First-principles data

DFT (r2SCAN) gives Ga4AgSr2Ge3 (C222, orthorhombic) a lattice parameter a of 6.462 Å, a unit-cell edge length b of 6.546 Å and a lattice parameter c of 10.28 Å.